formula	symmetry	case	theory	remark	result
Sc₄Co₂PdZn	R3̄m	-	r2SCAN meta-GGA	-	G-modulus 52.6 GPa; E-modulus 134 GPa; Poisson coefficient 0.27; density 5.74 g/cm³; inverse volume compressibility 97.5 GPa; A_U 0.03
La3CuGe2	Pnma	-	r2SCAN meta-GGA	-	computed band-gap energy 0.0 eV
Rb3SrCa2Cl9	P-3m1	-	r2SCAN+rVV10	-	computed band-gap energy 5.5 eV
Y₂Ni₄ZnP₃	P4̄m2	-	r2SCAN meta-GGA	-	phosphorus 3p occupation number per atom 3.9; occupied P 3p band center relative to the Fermi level -4.67 eV
Rb₂SnO₂S	Cmcm	Sn-119 Mossbauer data	r2SCAN meta-GGA	-	Sn IS vs. CaSnO₃ or SnO₂ 0.62 mm/s; Sn quadrupole splitting 0.36 mm/s; Sn-site V_zz -4.36 ×10²¹ V/m²; Sn quadrupolar asymmetry parameter η_Q 0.09
LiTlSrF₆	P312	-	r2SCAN shifted to the HSE06 gap	-	RI at 589 nm (polarization ⊥ c) 1.52; n (E ∥ c, λ = 589 nm) 1.50
V₂RhC	R3̄m	-	r2SCAN meta-GGA	-	V-site V_zz 0.63 ×10²¹ V/m²; V quadrupolar asymmetry parameter η_Q 0.00; absolute value of eQV_zz/h at the vanadium nucleus 0.797 MHz; highest V NQR frequency 0.171 MHz; Rh-site V_zz -0.28 ×10²¹ V/m²; Rh quadrupolar asymmetry parameter η_Q 0.00
Y₄Pt₅Zn	C2/m	-	r2SCAN meta-GGA	-	second-order elastic constant C46 0.6 GPa
K2Na2Nd4Nb2O13	C2/c	-	HSE06 hybrid DFT	4f levels left out	computed smallest direct gap 5.49 eV
europium hexaboride (EuB₆)	Pm3̄m	-	r2SCAN meta-GGA	-	Fermi-level DOS projected onto Eu 5d orbitals (per eV per Eu atom) 0.052; Fermi-level DOS projected onto Eu 4f orbitals (per eV per Eu atom) 1.61; Fermi-level DOS projected onto B 2p orbitals (per eV per B atom) 0.036
HfMnAu₄	C2/m	-	r2SCAN meta-GGA	-	second-order elastic constant C46 -10.5 GPa
YSc2Pd2	P4/mbm	-	r2SCAN meta-GGA	-	ε″ (interband, 3 eV) 8.1; ε″ (interband, 5 eV) 8.4
Pt₃Ag₄	C2/m	-	r2SCAN meta-GGA	-	spectral width of the hyperbolic regime 0.00 eV; avg. Im ε_inter for λ from 800 to 2500 nm 42
FrSnAs	P6₃mc	-	r2SCAN+rVV10	-	nearest-neighbour Sn–As distance 2.75 angstrom; nearest-neighbour Fr–As distance 3.59 angstrom
LaRh₂SnGe	P4/nmm	-	r2SCAN meta-GGA	-	Ge-site V_zz -5.76 ×10²¹ V/m²; Ge quadrupolar asymmetry parameter η_Q 0.00; absolute value of eQV_zz/h at the germanium nucleus 27.3 MHz; highest Ge NQR frequency 4.55 MHz
Ga₃AsTe₂Se	Cm	-	r2SCAN+rVV10	-	computed hydrostatic deformation potential of the lowest direct gap (dE/d ln V) -5.10 eV; inverse volume compressibility 41.7 GPa
Hf₄RhIr₃	I4/mmm	-	r2SCAN meta-GGA	-	DOS at E_F with SOC 0.65 per eV per atom; cohesive energy with SOC 7.02 eV/atom
Gd2ReO5	P4/n	-	r2SCAN meta-GGA	-	band-gap shift per unit pressure -2.2 meV/GPa; computed derivative of the band gap with respect to ln V 0.31 eV; computed hydrostatic deformation potential of the lowest direct gap (dE/d ln V) 0.31 eV; log-log slope of magnetic moment versus volume 0.02; inverse volume compressibility 142 GPa
La₂MnPt₄Sn₃	P4̄m2	-	r2SCAN meta-GGA	-	mean Bader charge on lanthanum atoms 1.65 e; mean Bader charge on manganese atoms 0.78 e; mean Bader charge on platinum atoms -1.37 e; mean Bader charge on tin atoms 0.47 e
Mg₃TiCo₂	Fd3̄m	-	r2SCAN meta-GGA	-	absolute value of eQV_zz/h at the titanium nucleus 16.9 MHz; highest Ti NQR frequency 3.61 MHz; Co-site V_zz 0.66 ×10²¹ V/m²; Co quadrupolar asymmetry parameter η_Q 0.00; absolute value of eQV_zz/h at the cobalt nucleus 6.75 MHz; highest Co NQR frequency 1.45 MHz
Sr₂GdOsO₆	C2/m	-	r2SCAN meta-GGA	-	nearest-neighbour Os–O distance 1.97 angstrom; nearest-neighbour Gd–O distance 2.25 angstrom; nearest-neighbour Sr–O distance 2.53 angstrom
1T-titanium ditelluride	P3̄m1	-	r2SCAN+rVV10	-	real permittivity ε′ at 633 nm 4.4; imaginary part of the dielectric function at 633 nm 7.1
SrGdCuTeS₂	Cmcm	-	r2SCAN+rVV10	-	largest sphere-integrated spin magnetic moment 6.97 μ_B; ΔE (lowest non-altermagnetic order minus lowest altermagnetic order) -0.3 meV per magnetic atom
RhSbP	P21/c	-	r2SCAN meta-GGA	-	energy separation between the two highest valence bands 0.00 eV
C10H13O11Pr	P-1	-	r2SCAN+rVV10	-	effective mass of electrons 2.60 m0
NpO₂(IO₃)₂	P2₁/c	-	r2SCAN+rVV10	-	oxygen 2p occupation number per atom 4.7; O 2p-band center vs. VBM (occupied states) -3.00 eV
BaLa	P4/nmm	-	r2SCAN meta-GGA	-	net magnetic moment μ 0.1 Bohr magnetons per atom
Ta₄Nb₂In₃C₃	C2/c	-	r2SCAN meta-GGA	-	enthalpy of formation -0.5 eV/atom
Ca6Mg3Zn	P21/m	-	r2SCAN meta-GGA	-	ρλ product along the least favorable axis 27.3 ×10⁻¹⁶ Ω m²
SrRhAs	I4₁md	-	r2SCAN meta-GGA	-	intensity reflection coefficient at 450 nm 47 %; intensity reflection coefficient at 550 nm 48 %; intensity reflection coefficient at 633 nm 50 %; intensity reflection coefficient at 650 nm 51 %
La₂YHfAs₄	P2/m	-	r2SCAN+rVV10	-	DOS at E_F with SOC 0.23 per eV per atom
Sc₂HfNiIr₂Al₃	Amm2	-	r2SCAN meta-GGA	-	intensity reflection coefficient at 450 nm 56 %; intensity reflection coefficient at 550 nm 52 %; intensity reflection coefficient at 633 nm 51 %; intensity reflection coefficient at 650 nm 52 %